Calculated properties

Sb₃O₂S₂ (C2/m)
functional: r2SCAN+rVV10
reflectivity for light of wavelength 450 nm: 40 %
reflectivity for light of wavelength 550 nm: 30 %
reflectivity for light of wavelength 633 nm: 29 %
reflectivity for light of wavelength 650 nm: 29 %

InTa₃B₂ (P6₃/mmc)
functional: r2SCAN meta-GGA
reflectivity for light of wavelength 450 nm: 45 %
reflectivity for light of wavelength 550 nm: 47 %
reflectivity for light of wavelength 633 nm: 52 %
reflectivity for light of wavelength 650 nm: 53 %

Al₃Ru₄W (I4/mmm)
functional: r2SCAN meta-GGA
reflectivity for light of wavelength 450 nm: 53 %
reflectivity for light of wavelength 550 nm: 49 %
reflectivity for light of wavelength 633 nm: 51 %
reflectivity for light of wavelength 650 nm: 51 %

Ga₃RuEr (Pm3̄m)
functional: r2SCAN meta-GGA
reflectivity for light of wavelength 450 nm: 50 %
reflectivity for light of wavelength 550 nm: 54 %
reflectivity for light of wavelength 633 nm: 57 %
reflectivity for light of wavelength 650 nm: 57 %

AlGa₁₂Mg₃ (P4/mmm)
functional: r2SCAN meta-GGA
reflectivity for light of wavelength 450 nm: 89 %
reflectivity for light of wavelength 550 nm: 90 %
reflectivity for light of wavelength 633 nm: 90 %
reflectivity for light of wavelength 650 nm: 90 %

Sc₄GeSiN₂ (P6̄m2)
functional: r2SCAN meta-GGA
reflectivity for light of wavelength 450 nm: 56 %
reflectivity for light of wavelength 550 nm: 52 %
reflectivity for light of wavelength 633 nm: 50 %
reflectivity for light of wavelength 650 nm: 50 %

AlGaSc₂C (P4/mmm)
functional: r2SCAN meta-GGA
reflectivity for light of wavelength 450 nm: 49 %
reflectivity for light of wavelength 550 nm: 50 %
reflectivity for light of wavelength 633 nm: 54 %
reflectivity for light of wavelength 650 nm: 54 %

Co₉VNb₂ (P4/mmm)
functional: r2SCAN meta-GGA
reflectivity for light of wavelength 450 nm: 67 %
reflectivity for light of wavelength 550 nm: 65 %
reflectivity for light of wavelength 633 nm: 66 %
reflectivity for light of wavelength 650 nm: 66 %

CoFe₃Zr₂ (R3̄m)
functional: r2SCAN meta-GGA
reflectivity for light of wavelength 450 nm: 51 %
reflectivity for light of wavelength 550 nm: 57 %
reflectivity for light of wavelength 633 nm: 58 %
reflectivity for light of wavelength 650 nm: 59 %

Bi₃Se₄ (R3̄m)
functional: r2SCAN+rVV10
reflectivity for light of wavelength 450 nm: 59 %
reflectivity for light of wavelength 550 nm: 54 %
reflectivity for light of wavelength 633 nm: 46 %
reflectivity for light of wavelength 650 nm: 44 %

InPd₃Mg₃ (R3̄m)
functional: r2SCAN meta-GGA
reflectivity for light of wavelength 450 nm: 39 %
reflectivity for light of wavelength 550 nm: 74 %
reflectivity for light of wavelength 633 nm: 81 %
reflectivity for light of wavelength 650 nm: 82 %

Cu₃Pt₂Pd₂ (C2/m)
functional: r2SCAN meta-GGA
reflectivity for light of wavelength 450 nm: 61 %
reflectivity for light of wavelength 550 nm: 66 %
reflectivity for light of wavelength 633 nm: 69 %
reflectivity for light of wavelength 650 nm: 69 %

InZnMg₅ (P4/mmm)
functional: r2SCAN meta-GGA
reflectivity for light of wavelength 450 nm: 81 %
reflectivity for light of wavelength 550 nm: 79 %
reflectivity for light of wavelength 633 nm: 82 %
reflectivity for light of wavelength 650 nm: 82 %

Sn₆InSr₂ (Immm)
functional: r2SCAN meta-GGA
reflectivity for light of wavelength 450 nm: 61 %
reflectivity for light of wavelength 550 nm: 58 %
reflectivity for light of wavelength 633 nm: 56 %
reflectivity for light of wavelength 650 nm: 55 %

Sn₂In₂Ag₇ (C2/m)
functional: r2SCAN meta-GGA
reflectivity for light of wavelength 450 nm: 73 %
reflectivity for light of wavelength 550 nm: 73 %
reflectivity for light of wavelength 633 nm: 75 %
reflectivity for light of wavelength 650 nm: 75 %

Pd₂Rh₃Mo₃ (Immm)
functional: r2SCAN meta-GGA
reflectivity for light of wavelength 450 nm: 70 %
reflectivity for light of wavelength 550 nm: 70 %
reflectivity for light of wavelength 633 nm: 69 %
reflectivity for light of wavelength 650 nm: 69 %